Calculated properties

compound  case  method  computed bandgap [eV]
chalcopyrite beryllium silicon nitride  uniaxial strain ε = +1.6% along [001]  DFT (LDA)  3.45